First-principles data

* Ag3Cl8Ru (#166): r2SCAN mean spins with what they induce (Ru) 2.68 μB
* HfMn2Te4 (#12): r2SCAN mean spins with what they induce (Mn) 4.82 μB